Simulation summary

With HISS, we obtain for the Ag2HgSnS3Te(010) surface (Cm, monoclinic) (d_slab = 8.2 Å) an ionisation energy of 6.9 eV. With r2SCAN, we obtain for the OsBiSe(010) surface (P2_1/c, monoclinic) (d_slab = 6.4 Å) an ionisation energy of 4.6 eV. Calculations on bromine substituting for iodine in a sheet of AcFI2 (substituted fraction x = 1/18) with HISS yield an ionisation energy of 7.8 eV. With MS-B86bl, we obtain for the (100) surface of MgHg2Zn2Se5 (I-4m2) (8.3 Å film) an ionisation energy of 5.4 eV. Calculations on the Na3Ca2TaO6(001) surface (Fddd, orthorhombic) (d_slab = 14.6 Å) with MVS yield an ionisation energy of 3.9 eV. With PBEsol, we obtain for the gallium niobate(010) surface (Pnc2, orthorhombic) (d_slab = 4.7 Å) an ionisation energy of 8.7 eV. Calculations on a sheet of NiO2 (P63mc) (2 layers) with rev-vdW-DF2 yield an ionisation energy of 8.5 eV. Calculations on the MgLa2HfO6(11-20) surface (R-3, rhombohedral) (d_slab = 5.7 Å) with PBEsol yield an ionisation energy of 5.6 eV.